We ran r2SCAN+rVV10 on a free-standing (100) slab of tetragonal (P42/nmc) Hf₀.₅Zr₀.₅O₂ with 8 cation layers (indexed with a = 3.6 Å, b = 3.6 Å, c = 5.2 Å, alternating Hf/Zr layers, coverage of 1 NH₃ per 37 Å² surface cell on each side) (remark: the same calculation in HSE06 missed its lab check; it may have no barrier to the lower form; sensitive to the arrangement of H; only metastable; the k-mesh can miss a band edge) and found that its bulk-referenced ionization potential (average of the two surfaces) is 6.33 eV.